First-principles data

α-TiO [C2/m] was studied in r2SCAN, where its shear modulus equals 122 GPa and its Young's modulus equals 307 GPa.
Hf$_{8}$PdZn$_{2}$Tl$_{2}$ [I4/mmm] was studied in a learned potential, on slabs that it relaxed and DFT didn't, where its mean surface energy of the equilibrium shape, from slabs that a learned potential relaxed and DFT didn't equals 1.25 J/m², its share of the equilibrium shape on its main form of face, from slabs that a learned potential relaxed and DFT didn't equals 51 %, its flatness of the equilibrium shape, from slabs that a learned potential relaxed and DFT didn't equals 2.33, its elongation of the equilibrium shape, from slabs that a learned potential relaxed and DFT didn't equals 1 and its sphericity of the equilibrium shape, from slabs that a learned potential relaxed and DFT didn't equals 0.82.
Within r2SCAN+rVV10, Na3VSe4 [P21/c] is found to have a calculated band gap of 1.2 eV.
Within r2SCAN+U, NaFeTiO4 [Pmc21] is found to have a calculated least direct gap of 2.05 eV.
Within r2SCAN, LiCa$_{7}$Mg$_{16}$F$_{48}$ [P2] is found to have a formation energy of -3.8 eV per atom.
Mg$_{3}$NF$_{3}$ [Pm$\bar{3}$m] was studied in r2SCAN+rVV10, where its bulk modulus equals 122 GPa.
Within r2SCAN, Nb$_{3}$N$_{2}$ [I4/mmm] is found to have a bulk modulus of 286 GPa.
Mn$_{3}$ZnGa$_{4}$ [P4/mmm] was studied in r2SCAN, where its bulk modulus equals 91 GPa.
Within r2SCAN, Ni3Ir2Pt2 [R-3m] is found to have a calculated band gap of 0.0 eV.
molybdenum(IV) oxide(001) surface [Pbcn] was studied in r2SCAN+U, where its surface energy equals 1.4 J/m².
Within r2SCAN, NaGdGe$_{38}$Se$_{32}$S$_{8}$ [P1] is found to have a calculated band gap of 1.4 eV.
Within r2SCAN+rVV10, SnGe9 [P21] is found to have a volume of 24 Å³ per atom.
Within r2SCAN, Ni$_{3}$Al$_{2}$Si [P$\bar{3}$m1] is found to have a density of 6.29 g/cm³, an energy above competing phases of 23 meV/atom, a cohesive energy of 4.89 eV/atom and a states at Fermi level of 0.29 per eV per atom.
Ca$_{6}$Ge$_{8}$SbO$_{24}$ [P1] was studied in HSE06, where its calculated band gap equals 3.1 eV.
Within r2SCAN, Ca$_{5}$LaCu$_{16}$Al$_{7}$ [Cm] is found to have a shear modulus of 31 GPa and a Young's modulus of 81 GPa.
Tl2Pb4La4Ti5O21 [P4/m] was studied in r2SCAN, where its formation energy equals -2.7 eV per atom.